Computed values

## hexagonal Sb2Te
r²SCAN+D4 results
density ρ: 6.41 g/cm³
energy relative to competing phases: 7 meV atom⁻¹
DOS(E_F): 0.05 per eV per atom